Calculated properties

## Ti$_{5}$ZrC$_{3}$ (C2/m), dilute-limit Mg incorporation
DFT (r2SCAN) results
heat of solution of Mg: 1.66 eV
heat of solution of Mg at saturation: 1.70 eV
change of volume by one atom of Mg: -3.7 Å³